First-principles data

Q: What does r²SCAN+rVV10 give for Nb2Mo2O11 (space group C2/m)?
A: The magnetic moment per atom is 0.00 μ_B/atom.

Q: What does TASK give for SiBCP (space group Pmm2)?
A: The TASK-calculated energy separation between the lowest direct gap and the fundamental gap is 0.10 eV.